Calculated properties

r2SCAN run on Mg5HgO6 [P2/m, no. 10] finished: hole conductivity effective mass (directional harmonic mean) = 1.162 m_0
LDA run on GaAsS4 [I-4] (remark: doubtful: it relaxed to a cell whose proportions differ from the given one's by over 8%) finished: hole conductivity effective mass (directional harmonic mean) = 0.718 m_0, Hill-averaged shear modulus GH = 17.99 GPa, VRH Young's modulus = 44.44 GPa, elastic stiffness constant C11 = 46.26 GPa, elastic stiffness constant C12 = 5.12 GPa
TASK run on LiAgCl2 [I-42d, no. 122] finished: hole conductivity effective mass (directional harmonic mean) = 4.423 m_0
LDA run on LiGeP [R3m, no. 160] (remark: doubtful) finished: hole conductivity effective mass (directional harmonic mean) = 0.266 m_0